low-density amorphous structure of InGaZnO4 at 4.75 grams per cubic centimetre, O vacancy (charge +1; the missing O was bonded to 2 In and 1 Ga; nearest metals Ga at 1.8 Å, In at 2.1 Å, Zn at 3.3 Å, In at 3.5 Å and In at 3.7 Å) | r2SCAN meta-GGA (remark: not checked against measurements; a learned potential made the glass; this form is never the stable one in HSE06) | second-moment width √M2 of the full In, Ga and H ESR hyperfine envelope 137.5 mT | standard deviation of the full EPR spectrum due to In, Ga and H hyperfine splittings excluding the largest-contributing nucleus 40.9 mT | participation ratio P of the spin distribution (~170-atom cell, whole cell = 1) 0.048